DFT (r2SCAN) run on Ir3Al3Ge4 (space group Im-3m) finished: shear modulus = 51 GPa, Young's modulus = 139 GPa
DFT (r2SCAN) run on Hf12Ga4Sn5B12 (space group P31m) finished: net magnetic moment = 0.00 μB per atom
r²SCAN+rVV10 run on trigonal Sb3Te2S (space group P-3m1) finished: volume = 30.3 Å³ per atom
DFT (r2SCAN) run on cubic ZnMo6P (space group Pm-3) finished: density = 9.58 g/cm³, energy above competing phases = 56 meV/atom, cohesive energy = 4.97 eV/atom, states at Fermi level = 0.45 per eV per atom
hybrid DFT (HSE06) run on triclinic CH3NH3TlGe2Cl6 (space group P1) finished: calculated least direct gap = 3.04 eV
hybrid DFT (HSE06) run on trigonal Ti5O25As6 (space group P-31c) finished: calculated least direct gap = 4.78 eV, calculated band gap with spin-orbit coupling = 4.72 eV, density = 3.07 g/cm³, energy above competing phases = 14 meV/atom
DFT (r2SCAN) run on trigonal BaNb2O6 (barium metaniobate) (space group P-31m), (10-12) surface finished: surface energy = 0.65 J/m²
DFT (r2SCAN) run on Ni2IrGa3 (space group Cmmm) finished: density = 9.57 g/cm³, energy above competing phases = 6 meV/atom, cohesive energy = 4.57 eV/atom, states at Fermi level = 0.32 per eV per atom